Computed values

r2SCAN+SOC gives a neutral C interstitial in Mo12PtSi3 in Pmmm (32-atom cell, from the pure elements) (remark: doubtful: it includes the strain energy of another functional's geometry) an E_form of 2.99 eV.

r²SCAN predicts that a (10-11)-oriented surface of potassium ruthenium oxide KRuO3 in R-3m (film 8.9 angstroms in thickness) has a density of states N(E) averaged over approximately EF ± 0.2 eV of 0.564 states/eV per atom.

r²SCAN predicts that the tungsten indium oxide WInO4 in P21/c has a unit-cell parameter a of 5.715 Å, a b lattice parameter of 4.755 Å and a lattice parameter c of 5.701 Å.

HSE06 gives a neutral Ca-on-Cu antisite defect (CaCu) in CaPt3Cu2 intermetallic in P6/mmm (36-atom host supercell, chemical potentials taken from the elemental phases) (remark: doubtful: it includes the strain energy of another functional's geometry) an E_form of -0.03 eV.

mBEEF gives Sc3NiIn2 intermetallic in P4/mmm a magnetic moment of 0.10 μ_B/atom.

HSE12 predicts that a (110)-oriented surface of Rh2NiSn intermetallic in Fm-3m (film 4.3 angstroms in thickness) (remark: doubtful: it includes the strain energy of another functional's geometry) has a surface formation energy of 1.23 J m⁻².

r²SCAN predicts that a (101)-oriented surface of Rh2AgSn2 intermetallic in P4/mbm (film 11.4 angstroms in thickness) has an E_vac − EF of 4.39 eV.

SG4 gives ScZrIrAg in F-43m (remark: doubtful: it includes the strain energy of another functional's geometry) an E_f of -0.52 eV/atom.

r2SCAN+D3(BJ) gives the rhodium platinum zinc oxide RhPt2ZnO6 in Cmmm a density of states N(E) averaged over approximately EF ± 0.4 eV of 0.206 states/eV per atom, a spin polarization near EF of -54.01 % and a maximum spin magnetic moment on a single atom of 0.313 μB.

PBEsol predicts that the vanadium ruthenium gallium silicide V2Ru4GaSi in P42/mmc has an E_f of -0.49 eV/atom.

HSE06 predicts that FeCo5 intermetallic in P-62m (remark: doubtful: the cells may be in different spin or electronic states, so their differences needn't come from the stated change) has a density of states N(E) averaged over approximately EF ± 0.2 eV of 0.481 states/eV per atom, a spin polarization near EF of -58.91 % and a maximum spin magnetic moment on a single atom of 3.075 μB.

r²SCAN predicts that a neutral Y vacancy (VY) (3-fold site) in yttrium nickel arsenide Y5Ni2As in Fmmm (32 atoms per supercell) has a mean outward NN displacement Δr around the defect of 0.118 Å and a largest atomic shift in the host crystal of 1.084 Å.